r2SCAN meta-GGA run on Ti2Ir3Al (P-3m1), (11-20) face finished: surface energy = 1.52 J/m2